According to DFT (r2SCAN), LaScAu4Al2 in #166 has a principal component of the electric field gradient at the lanthanum site of -1.61 ×10²¹ V/m², an asymmetry parameter of the electric field gradient at La of 0.00, a La quadrupolar coupling constant CQ (absolute value) of 8.01 MHz, a highest ν_NQR(La) of 1.72 MHz, a principal component of the electric field gradient at the scandium site of -0.17 ×10²¹ V/m² and an asymmetry parameter of the electric field gradient at Sc of 0.00.